Computed values

formula & space group & system & method & remark & result \\
\hline
Zr10CrSb4As & C2 & - & PBEsol+DMFT & - & highest long-lived on-site d-electron moment in the paramagnetic (PM) phase 0.720 Bohr magnetons; largest instantaneous d-shell magnetic moment 2.182 Bohr magnetons \\
Au4Ag & I4/mmm & neutral Ag-on-Au antisite (next to 4 Ag and 8 Au), 25-atom cell, Ag-rich & DFT (r2SCAN) & - & E$_{form}$ -0.12 eV \\
tetragonal HfTiGe & I4/mmm, No. 139 & (001) slab, 7.4 Å film & hybrid DFT (HSE06) & - & work function Φ 3.24 eV \\
trigonal Sn$_{4}$S$_{5}$Te$_{3}$ & P3m1, No. 156 & neutral sulfur self-interstitial (S$_\text{i}$), 36-atom cell & DFT-LDA & - & electronic density of states near the Fermi level (within about 0.4 eV) 0.252 states/eV per atom \\
hexagonal Ti$_{3}$Sn & - & (10-11) slab, 3.4 Å film & DFT-LDA & - & electronic density of states near the Fermi level (within about 0.2 eV) 1.605 states/eV per atom \\
monoclinic LaTiO$_{3}$ & C2/m, No. 12 & (001) slab, 11.7 Å film & OFR2 & - & E$_{vac}$ − E$_{VBM}$ 2.70 eV \\
MgZn3S4 & I-42m & Au substituting for Mg, 1 in 4 & r2SCAN-L & doubtful & net spin magnetic moment per cell 0.333 Bohr magnetons; largest atomic spin magnetic moment 0.083 Bohr magnetons \\
Cu2In3GaTe8 & F222 & - & MACE-MPA-0 (machine-learned potential) & doubtful: it relaxed to a cell whose proportions differ from the given one's by over 8% & E$_{form}$ -0.27 eV atom⁻¹ \\
orthorhombic FeW$_{7}$B$_{4}$ & Amm2, No. 38 & far pair & DFT (PBEsol) & doubtful: the cell, or its vacuum, may be too small for this result & pairwise interaction energy ΔE$_{int}$ (positive = repulsive) 0.162 eV \\
triclinic RbSnCl$_{2}$I & P-1, No. 2 & (110) slab, 18.4 Å film & DFT (PBEsol) & - & surface formation energy 0.09 J/m^2 \\
TiAg3Zn12 & P4/mmm & Al substituting for Zn (site 2 of 5), 8.33% Al & DFT (PBEsol) & - & electronic density of states near the Fermi level (within about 0.4 eV) 0.380 states/eV per atom \\
tetragonal ZrPt$_{2}$Si$_{2}$ & P4/nmm, No. 129 & - & optPBE-vdW & doubtful: it includes the strain energy of another functional's geometry & E$_{form}$ -0.81 eV atom⁻¹ \\